formula, case, method, remark, "initial-state ΔEB(Al 2p), defective minus perfect crystal, for a single atom 3.9 Å from the defect centre (lower signed value of 2 site types there) [eV]", "Al 2p BE(defective) − BE(pristine), initial state only, single atom, higher-valued of 2 kinds of site at 3.9 Å from the defect centre [eV]", "ΔEB(Al 2p) relative to the perfect crystal (initial state, mean of 2 atoms 4.1 Å from the defect centre) [eV]", "ΔEB(Al 2p) relative to the perfect crystal (initial state, mean of 2 atoms 4.4 Å from the defect centre) [eV]", "initial-state Al 2p BE shift vs. pristine bulk (one atom, 6.3 Å from defect center) [eV]"
w-AlN, "hafnium incorporated on the aluminum sublattice adjacent to zinc incorporated on the aluminum sublattice, in the q = 0 charge state", r2SCAN, "such values missed their lab check, which had only other elements", -0.20, 0.16, -0.24, -0.24, 0.26